First-principles data

crystal; symmetry; method; result
sodium lithium vanadium bromide NaLiVBr6; C2, no. 5; r2SCAN+U+rVV10; "density-of-states mass of conduction electrons 1.7 m_0; conduction band effective density of states Nc at 300 K 5.4e+19 per cm³; CB1–CB2 separation within the CBM spin channel 0.02 eV; energy of the opposite-spin conduction band minimum above the CBM 1.09 eV; hole effective mass mp* 2.0 m_0; hole DOS effective mass 1.2 m_0"
strontium bismuth gold oxide Sr2BiAuO6; C2/m, no. 12; r2SCAN meta-GGA; "density-of-states mass of conduction electrons 2.5 m_0; conduction band effective density of states Nc at 300 K 9.9e+19 per cm³; gap to the next-higher conduction band 1.03 eV; hole effective mass mp* 3.4 m_0; hole DOS effective mass 6.5 m_0; valence band effective density of states Nv at 300 K 4.1e+20 per cm³"
C3H6P2O3; Pmn21, no. 31; r2SCAN+rVV10; "density-of-states mass of conduction electrons 5.9 m_0; conduction band effective density of states Nc at 300 K 3.6e+20 per cm³; gap to the next-higher conduction band 0.00 eV; hole effective mass mp* 7.4 m_0; hole DOS effective mass 14 m_0; valence band effective density of states Nv at 300 K 1.3e+21 per cm³"
cesium thallium uranium chloride CsTl2UCl6; R3, no. 146; r2SCAN+U; "density-of-states mass of conduction electrons 2.9 m_0; conduction band effective density of states Nc at 300 K 1.3e+20 per cm³; CB1–CB2 separation within the CBM spin channel 0.09 eV; energy of the opposite-spin conduction band minimum above the CBM 0.04 eV; hole DOS effective mass 24 m_0; valence band effective density of states Nv at 300 K 2.9e+21 per cm³"
cesium potassium indium oxide CsK2InO3; C2/m, no. 12; r2SCAN meta-GGA; "density-of-states mass of conduction electrons 0.44 m_0; conduction band effective density of states Nc at 300 K 7.3e+18 per cm³; gap to the next-higher conduction band 2.42 eV; hole effective mass mp* 13 m_0; hole DOS effective mass 15 m_0; valence band effective density of states Nv at 300 K 1.4e+21 per cm³"
Ca3Y3N5; P-1; r2SCAN meta-GGA; "density-of-states mass of conduction electrons 0.33 m_0; conduction band effective density of states Nc at 300 K 4.7e+18 per cm³; gap to the next-higher conduction band 0.77 eV; hole effective mass mp* 1.3 m_0; hole DOS effective mass 3.7 m_0; valence band effective density of states Nv at 300 K 1.8e+20 per cm³"
Cs4AuCl3; Cmmm; r2SCAN+rVV10; "density-of-states mass of conduction electrons 1.4 m_0; conduction band effective density of states Nc at 300 K 4e+19 per cm³; gap to the next-higher conduction band 0.42 eV; hole effective mass mp* 4.3 m_0; hole DOS effective mass 5.3 m_0; valence band effective density of states Nv at 300 K 3e+20 per cm³"
potassium gold telluride KAuTe2; P4/mbm, no. 127; r2SCAN+rVV10; "density-of-states mass of conduction electrons 4.9 m_0; conduction band effective density of states Nc at 300 K 2.7e+20 per cm³; gap to the next-higher conduction band 0.00 eV; hole effective mass mp* 1.1 m_0; hole DOS effective mass 3.1 m_0; valence band effective density of states Nv at 300 K 1.4e+20 per cm³"
ScNbPd2Sn2; Pmn21; r2SCAN meta-GGA; "density-of-states mass of conduction electrons 1.5 m_0; conduction band effective density of states Nc at 300 K 4.7e+19 per cm³; gap to the next-higher conduction band 0.00 eV; hole effective mass mp* 0.91 m_0; hole DOS effective mass 1.2 m_0; valence band effective density of states Nv at 300 K 3.4e+19 per cm³"
barium titanium oxide Ba3Ti20O40; C2/m, no. 12; r2SCAN+U; "density-of-states mass of conduction electrons 9.0 m_0; conduction band effective density of states Nc at 300 K 6.8e+20 per cm³; CB1–CB2 separation within the CBM spin channel 0.00 eV; energy of the opposite-spin conduction band minimum above the CBM 0.02 eV; hole DOS effective mass 10 m_0; valence band effective density of states Nv at 300 K 8.4e+20 per cm³"
cesium samarium manganese bromide CsSmMnBr6; P312, no. 149; r2SCAN+U+rVV10; "density-of-states mass of conduction electrons 0.77 m_0; conduction band effective density of states Nc at 300 K 1.7e+19 per cm³; CB1–CB2 separation within the CBM spin channel 0.49 eV; energy of the opposite-spin conduction band minimum above the CBM 0.12 eV; hole effective mass mp* 7.6 m_0; hole DOS effective mass 6.1 m_0"
plutonium titanium oxide PuTiO5; C2/m, no. 12; r2SCAN meta-GGA; "density-of-states mass of conduction electrons 20 m_0; conduction band effective density of states Nc at 300 K 2.3e+21 per cm³; CB1–CB2 separation within the CBM spin channel 0.41 eV; hole effective mass mp* 5.7 m_0; hole DOS effective mass 12 m_0; valence band effective density of states Nv at 300 K 1.1e+21 per cm³"
sodium calcium bromide NaCa2Br5; Cmcm, no. 63; r2SCAN+rVV10; "density-of-states mass of conduction electrons 0.39 m_0; conduction band effective density of states Nc at 300 K 6e+18 per cm³; gap to the next-higher conduction band 0.34 eV; hole effective mass mp* 1.4 m_0; hole DOS effective mass 3.7 m_0; valence band effective density of states Nv at 300 K 1.8e+20 per cm³"
antiperovskite potassium auride oxide; -; r2SCAN+rVV10; "density-of-states mass of conduction electrons 0.85 m_0; conduction band effective density of states Nc at 300 K 2e+19 per cm³; gap to the next-higher conduction band 2.26 eV; hole effective mass mp* 2.2 m_0; hole DOS effective mass 9.1 m_0; valence band effective density of states Nv at 300 K 6.8e+20 per cm³"
cesium dysprosium tin bromide CsDySnBr6; P312, no. 149; r2SCAN+rVV10; "density-of-states mass of conduction electrons 2.0 m_0; conduction band effective density of states Nc at 300 K 7.2e+19 per cm³; gap to the next-higher conduction band 0.21 eV; hole effective mass mp* 5.4 m_0; hole DOS effective mass 6.1 m_0; valence band effective density of states Nv at 300 K 3.8e+20 per cm³"
LiTcO2F4; P-421m; r2SCAN+rVV10; "density-of-states mass of conduction electrons 21 m_0; conduction band effective density of states Nc at 300 K 2.4e+21 per cm³; gap to the next-higher conduction band 0.00 eV; hole effective mass mp* 41 m_0; hole DOS effective mass 35 m_0; valence band effective density of states Nv at 300 K 5.1e+21 per cm³"
rubidium magnesium chloride Rb2Mg3Cl8; C2/m, no. 12; r2SCAN+rVV10; "density-of-states mass of conduction electrons 0.45 m_0; conduction band effective density of states Nc at 300 K 7.6e+18 per cm³; gap to the next-higher conduction band 1.77 eV; hole effective mass mp* 5.3 m_0; hole DOS effective mass 8.8 m_0; valence band effective density of states Nv at 300 K 6.5e+20 per cm³"
K2LiBP2O8; P21/c; r2SCAN meta-GGA; "density-of-states mass of conduction electrons 0.55 m_0; conduction band effective density of states Nc at 300 K 1e+19 per cm³; gap to the next-higher conduction band 1.42 eV; hole effective mass mp* 14 m_0; hole DOS effective mass 14 m_0; valence band effective density of states Nv at 300 K 1.3e+21 per cm³"
RbMn(NO2)3; R3; r2SCAN+U; "density-of-states mass of conduction electrons 14 m_0; conduction band effective density of states Nc at 300 K 1.3e+21 per cm³; CB1–CB2 separation within the CBM spin channel 0.01 eV; hole effective mass mp* 6.3 m_0; hole DOS effective mass 7.0 m_0; valence band effective density of states Nv at 300 K 4.6e+20 per cm³"
calcium manganese zinc hydride CaMnZnH6; P63/mmc, no. 194; r2SCAN meta-GGA; "density-of-states mass of conduction electrons 8.6 m_0; conduction band effective density of states Nc at 300 K 6.3e+20 per cm³; CB1–CB2 separation within the CBM spin channel 0.00 eV; hole effective mass mp* 0.98 m_0; hole DOS effective mass 0.93 m_0; valence band effective density of states Nv at 300 K 2.2e+19 per cm³"
rubidium hafnium fluoride Rb5Hf2F13; C2/m, no. 12; r2SCAN meta-GGA; "density-of-states mass of conduction electrons 0.59 m_0; conduction band effective density of states Nc at 300 K 1.1e+19 per cm³; gap to the next-higher conduction band 0.72 eV; hole DOS effective mass 25 m_0; valence band effective density of states Nv at 300 K 3.2e+21 per cm³; VB1–VB2 splitting 0.00 eV"
zinc manganese selenide Zn2MnSe3; Cc, no. 9; r2SCAN meta-GGA; "density-of-states mass of conduction electrons 0.22 m_0; conduction band effective density of states Nc at 300 K 2.6e+18 per cm³; CB1–CB2 separation within the CBM spin channel 0.57 eV; hole effective mass mp* 1.4 m_0; hole DOS effective mass 2.5 m_0; valence band effective density of states Nv at 300 K 1e+20 per cm³"
Rb-Cd-Pb-Sn compound Rb4Cd2PbSn; Amm2, no. 38; r2SCAN meta-GGA; "density-of-states mass of conduction electrons 0.64 m_0; conduction band effective density of states Nc at 300 K 1.3e+19 per cm³; gap to the next-higher conduction band 0.31 eV; hole effective mass mp* 1.1 m_0; hole DOS effective mass 1.3 m_0; valence band effective density of states Nv at 300 K 3.8e+19 per cm³"
MnBr2 (manganous bromide); P-3m1, no. 164; r2SCAN+U+rVV10; "density-of-states mass of conduction electrons 5.8 m_0; conduction band effective density of states Nc at 300 K 3.5e+20 per cm³; CB1–CB2 separation within the CBM spin channel 0.82 eV; hole effective mass mp* 2.4 m_0; hole DOS effective mass 5.0 m_0; valence band effective density of states Nv at 300 K 2.8e+20 per cm³"